Compound  Space group  Case  Theory  Mn–N distance to the 2 nearest N neighbors [Å]  Longitudinal force constant ΦL(Mn–N) for the 2 N atoms nearest to Mn [eV/Å²]  Mn–N distance (3rd to 4th nearest N atoms) [Å]  k_stretch(Mn–N) for the 3rd–4th nearest N [eV/Å²]
wurtzite gallium nitride  P6_3mc  manganese substituting for gallium, neutral charge state, spin magnetic moment 4 μB  r2SCAN meta-GGA  1.97  5.7  1.98  5.0